{"formula": "amorphous InGaZnO4 of low density (5.53 g/cm³)", "case": "Zn atom (neighbours O at 1.90, 2.05, 2.24 and 2.30 Å; H at 1.66 Å; nearest metal In at 3.07 Å; 1.66 Å from the defect) at interstitial H (charge -1; as H on metal; nearest metals Zn at 1.7 Å, In at 1.9 Å, Zn at 3.0 Å, Ga at 3.3 Å and Ga at 3.5 Å)", "xc": "r²SCAN", "remark": "such values missed their lab check; a learned potential made the glass; usually not the lowest form at this charge; the sign means little, as η is near 1", "quadrupole coupling C_Q of ⁶⁷Zn [MHz]": -19.5, "field-gradient asymmetry η": 0.97}